Formula; Symmetry; System; Method; Remark; Static dielectric constant κ
Ag2 Au2 Cs1 P2 Rb1; C2; -; r2SCAN; doubtful; 13.3
boron trisulfide (B2S3); Cmc21; -0.5% uniaxial deformation along [100]; r2SCAN; -; 7.9
Al2 Mg1 O6 Sn1; R3; +1% equibiaxial strain in (0001); PBEsol; -; 11.7
Cs2 I4 Se1; I4/mmm; -1.2% equibiaxial strain in (001); r2SCAN+D3(BJ); -; 7.0
Sr4TeSe3; R-3m; -; r2SCAN+D3(BJ); -; 10.3
Lu2 Se4 Sr1; Fd-3m; -; PBEsol; -; 13.1
Cd1 F4 Rb2; I4/mmm; +0.8% equibiaxial strain in (001); r2SCAN+D3(BJ)-ATM; -; 11.4
Hf1 N3 Na1 Zr1; C2/m; -; r2SCAN; -; 34.7